{"compound": "surface-bound atomic boron on ruthenium (10-10)", "system": "1.4 B atoms/nm², most stable site", "method": "rev-vdW-DF2", "largest host-lattice atomic displacement u_max [Å]": 0.11, "host strain energy E_strain [eV]": 0.18}
{"compound": "subsurface interstitial C in stepped Rh(211)", "system": "1.4 C atoms/nm², most stable site 2.15 to 4.3 Å deep", "method": "rev-vdW-DF2", "largest host-lattice atomic displacement u_max [Å]": 0.14, "host strain energy E_strain [eV]": 0.57}
{"compound": "atomic O on the Mo/Si-terminated tetragonal MoSi2(110) surface", "system": "the most weakly bound atom of an adsorbed layer of 5.6 O atoms/nm² (3 per cell), with the others left on the surface, most stable site", "method": "rev-vdW-DF2", "maximum host displacement Δr_max due to all O atoms in the cell [Å]": 0.40, "substrate deformation energy per supercell caused by all its O atoms [eV]": 0.83}
{"compound": "atomic C on the Mo(100) surface", "system": "1.3 C atoms/nm², most stable site", "method": "rev-vdW-DF2", "largest host-lattice atomic displacement u_max [Å]": 0.37, "host strain energy E_strain [eV]": 0.42}